{"compound": "pristine monoclinic HfO2(-111)", "system": "C atom (in C12H10Co2O6; bonded to O, C and 2 Co) of reacted dicobalt hexacarbonyl tert-butylacetylene (rearranged), surface concentration Γ = 0.76 nm⁻²", "method": "r²SCAN on r²SCAN+rVV10 geometries", "remark": "other products may be lower", "ground-state Bader charge of C [e]": 0.65}